Simulation summary

bare W(110), reaction butanal → C4H7O* + H* (by C-H scission), 1.13 nm² cell, gas at 10 Pa / transition-state theory on r2SCAN+rVV10 (remark: this method missed its lab check on sticking probabilities; assumes that the H is carried off) / log10 of the net rate per site in s⁻¹, ignoring competing reactions (150 °C): 4.5 / log10 of the net rate per site in s⁻¹, ignoring competing reactions (250 °C): 4.4 / log10 of the net rate per site in s⁻¹, ignoring competing reactions (350 °C): 4.4 / log10 of the net rate per site in s⁻¹, ignoring competing reactions (450 °C): 4.4
a-SiO₂ with an OH site density of 4.1 sites/nm², reaction O-H* + EtI → O-C2H5* + HI (EtI = iodoethane), A = 1.45 nm², P = 10 Pa / transition-state theory on HSE06-D3(BJ)//r2SCAN+rVV10 (remark: r2SCAN+rVV10 missed its lab check on sticking probabilities; one patch of a glass that a learned potential made; the slab has a lower form) / log10 of the net rate per site in s⁻¹, ignoring competing reactions (150 °C): -15.5 / log10 of the net rate per site in s⁻¹, ignoring competing reactions (250 °C): -12.4 / log10 of the net rate per site in s⁻¹, ignoring competing reactions (350 °C): -10.3 / log10 of the net rate per site in s⁻¹, ignoring competing reactions (450 °C): -8.8
TiN(100) (clean surface), reaction Hf(NMe2)4 → C8H23HfN4* + H* (by C-H scission, on the surface's metal atoms; Hf(NMe2)4 = tetrakis(dimethylamido)hafnium) at a full inhibitor layer of butylphosphonic acid (bound by BuPO3H2 → PC4H10O3* + ½ H2; 5.6 per nm²), A = 1.78 nm², P = 10 Pa / transition-state theory on r2SCAN+rVV10 (remark: not checked against measurements; a surface atom is drawn up, over an unknown barrier; from a constrained structure, not a true saddle; its electronic state is in doubt; the final products' energy is unknown; with estimated vibrations) / log10 of the net rate per site in s⁻¹, ignoring competing reactions (150 °C): -111.6 / log10 of the net rate per site in s⁻¹, ignoring competing reactions (250 °C): -91.7 / log10 of the net rate per site in s⁻¹, ignoring competing reactions (350 °C): -78.2
a-Al₂O₃ with an OH site density of 7.2 sites/nm², reaction Mo(CO)6 → Mo(CO)5* + CO at a full inhibitor layer of butanoic acid (bound by nPrCOOH + OH* → C4H7O2* + H2O; 4.5 per nm²), A = 1.11 nm², P = 10 Pa / transition-state theory on ωB97M-V//r2SCAN+rVV10 (remark: not checked against measurements; a surface atom is drawn up, over an unknown barrier; from a constrained structure, not a true saddle; one patch of a glass that a learned potential made; the final products' energy is unknown; the slab has a lower form; with estimated vibrations) / log10 of the net rate per site in s⁻¹, ignoring competing reactions (150 °C): -54.4 / log10 of the net rate per site in s⁻¹, ignoring competing reactions (250 °C): -44.0 / log10 of the net rate per site in s⁻¹, ignoring competing reactions (350 °C): -37.0
surface-hydroxylated (-111)-oriented monoclinic HfO₂ carrying 2.3 terminally bound and 2.3 bridged OH per nm², reaction O-H* + Hf(NMe2)4 → O-Hf(NMe2)3* + HNMe2 (Hf(NMe2)4 = tetrakis(dimethylamido)hafnium), A = 1.31 nm², P = 10 Pa / transition-state theory on rev-vdW-DF2//r2SCAN+rVV10 (remark: this method missed its lab check on sticking probabilities) / log10 of the net rate per site in s⁻¹, ignoring competing reactions (150 °C): 4.1 / log10 of the net rate per site in s⁻¹, ignoring competing reactions (250 °C): 4.1 / log10 of the net rate per site in s⁻¹, ignoring competing reactions (350 °C): 4.0 / log10 of the net rate per site in s⁻¹, ignoring competing reactions (450 °C): 4.0
amorphous Si₃N₄, surface groups: 4.3 NH₂/nm² + 4.3 NH/nm², reaction PH2(tBu) → C4H10P* + H* (by P-H scission, with the H going to the surface's N, opening one of the surface's Si-N bonds; PH2(tBu) = (tert-butyl)phosphine), A = 1.16 nm², P = 10 Pa / transition-state theory on rev-vdW-DF2//r2SCAN+rVV10 (remark: this method missed its lab check on sticking probabilities; its edge-sharing tetrahedra may be unusually reactive; one patch of a glass that a learned potential made; the product can fall back, so it assumes a further step that takes 1 s; the slab has a lower form) / log10 of the net rate per site in s⁻¹, ignoring competing reactions (150 °C): -19.3 / log10 of the net rate per site in s⁻¹, ignoring competing reactions (250 °C): -18.2 / log10 of the net rate per site in s⁻¹, ignoring competing reactions (350 °C): -17.5 / log10 of the net rate per site in s⁻¹, ignoring competing reactions (450 °C): -16.9
bare Ru(0001), reaction Ru(chd)(CO)3 → Ru(chd)(CO)3* (between the inhibitors; Ru(chd)(CO)3 = tricarbonyl(1,3-cyclohexadiene)ruthenium) at a full inhibitor layer of ethanol (bound by EtOH → C2H5O* + ½ H2; 5.7 per nm²), less one molecule per cell,, 1.57 nm² cell, gas at 10 Pa / transition-state theory on r2SCAN+rVV10 (remark: not checked against measurements; from a constrained structure, not a true saddle; other bonds change too; the top may be a constrained point on the way into the layer; with estimated vibrations) / log10 of the net rate per site in s⁻¹, ignoring competing reactions (150 °C): -5.6 / log10 of the net rate per site in s⁻¹, ignoring competing reactions (250 °C): -5.2 / log10 of the net rate per site in s⁻¹, ignoring competing reactions (350 °C): -4.9